DFT results

compound; space group; functional; result
tetragonal C8H24FeN2Se10Sn4; I-4, no. 82; r²SCAN+rVV10; "occupation n_5s per Sn atom 1.3; mean energy of the filled tin 5s states measured from the valence band edge -8.95 eV; occupation n_5p per Sn atom 1.6; mean energy of the filled tin 5p states measured from the valence band edge -4.08 eV; occupation n_2p per C atom 3.0; mean energy of the filled carbon 2p states measured from the valence band edge -7.26 eV"
orthorhombic La6Cu2Ag; Immm, no. 71; r2SCAN meta-GGA; "occupation n_5d per La atom 2.3; occupied La 5d band centre relative to EF -1.28 eV; occupation n_4f per La atom 0.1; occupied La 4f band centre relative to EF -1.14 eV; occupation n_3d per Cu atom 9.6; occupied Cu 3d band centre relative to EF -3.36 eV"
orthorhombic Sc3Pd4Sn4; Immm, no. 71; r2SCAN meta-GGA; "occupation n_3d per Sc atom 1.8; occupied Sc 3d band centre relative to EF -1.71 eV; occupation n_4d per Pd atom 9.3; occupied Pd 4d band centre relative to EF -3.42 eV; occupation n_5s per Sn atom 1.4; occupied Sn 5s band centre relative to EF -7.88 eV"
monoclinic BiAsSe3; P2_1/m, no. 11; r²SCAN+rVV10; "occupation n_4p per Se atom 4.4; mean energy of the filled selenium 4p states measured from the valence band edge -2.54 eV"
orthorhombic Ni8AlP2; Immm, no. 71; r2SCAN meta-GGA; "occupation n_3d per Ni atom 8.9; occupied Ni 3d band centre relative to EF -2.24 eV; occupation n_3p per Al atom 2.5; occupied Al 3p band centre relative to EF -4.27 eV; occupation n_3p per P atom 3.8; occupied P 3p band centre relative to EF -5.98 eV"
Sc5Pd6Cu; Immm; r2SCAN meta-GGA; "occupation n_3d per Sc atom 1.7; occupied Sc 3d band centre relative to EF -2.61 eV; occupation n_4d per Pd atom 9.3; occupied Pd 4d band centre relative to EF -3.69 eV; occupation n_3d per Cu atom 9.8; occupied Cu 3d band centre relative to EF -2.47 eV"
YNi2In3; P6/mmm; r2SCAN meta-GGA; "occupation n_5p per In atom 2.4; occupied In 5p band centre relative to EF -3.38 eV"
orthorhombic Sb(TeO3)Cl; Pnma, no. 62; r²SCAN+rVV10; "occupation n_5p per Te atom 1.9; mean energy of the filled tellurium 5p states measured from the valence band edge -4.47 eV; occupation n_3p per Cl atom 5.6; mean energy of the filled chlorine 3p states measured from the valence band edge -1.10 eV; occupation n_2p per O atom 5.0; mean energy of the filled oxygen 2p states measured from the valence band edge -3.09 eV"
monoclinic YFe2I8; C2/m, no. 12; r²SCAN+U+rVV10; "occupation n_4d per Y atom 1.8; occupation n_3d per Fe atom 6.2; mean energy of the filled iron 3d states measured from the valence band edge -5.49 eV; occupation n_5p per I atom 5.3; mean energy of the filled iodine 5p states measured from the valence band edge -1.90 eV"
C6H16Cl4MnN2; P21/m; r²SCAN+rVV10; "occupation n_2p per N atom 2.8; mean energy of the filled nitrogen 2p states measured from the valence band edge -7.61 eV; occupation n_1s per H atom 0.6; mean energy of the filled hydrogen 1s states measured from the valence band edge -5.95 eV; occupation n_3d per Mn atom 5.3; mean energy of the filled manganese 3d states measured from the valence band edge -1.56 eV"
hexagonal GdCuAl; P-62m, no. 189; r2SCAN meta-GGA; "occupation n_3p per Al atom 2.4; occupied Al 3p band centre relative to EF -2.50 eV"
orthorhombic LaYRh2In4; Amm2, no. 38; r2SCAN meta-GGA; "occupation n_4d per Rh atom 8.4; occupied Rh 4d band centre relative to EF -2.36 eV; occupation n_5s per In atom 1.0; occupied In 5s band centre relative to EF -6.12 eV; occupation n_5p per In atom 2.1; occupied In 5p band centre relative to EF -2.85 eV"
tetragonal MnNiPdAu; I-4m2, no. 119; r2SCAN meta-GGA; "occupation n_5d per Au atom 9.7; occupied Au 5d band centre relative to EF -5.02 eV"
triclinic C10H9Cl2NO3; P-1, no. 2; r²SCAN+rVV10; "occupation n_2p per C atom 2.6; mean energy of the filled carbon 2p states measured from the valence band edge -4.93 eV; occupation n_1s per H atom 0.6; mean energy of the filled hydrogen 1s states measured from the valence band edge -5.66 eV; occupation n_2p per O atom 4.6; mean energy of the filled oxygen 2p states measured from the valence band edge -3.68 eV"
K3NdBi2Se6; C2/m; r²SCAN+rVV10; "occupation n_4p per Se atom 4.8; mean energy of the filled selenium 4p states measured from the valence band edge -1.42 eV"
tetragonal CeSF; P4/nmm, no. 129; r2SCAN meta-GGA; "occupation n_5d per Ce atom 1.2; mean energy of the filled cerium 5d states measured from the valence band edge -4.26 eV; occupation n_4f per Ce atom 1.2; mean energy of the filled cerium 4f states measured from the valence band edge -0.43 eV; occupation n_3p per S atom 4.6; mean energy of the filled sulfur 3p states measured from the valence band edge -2.99 eV"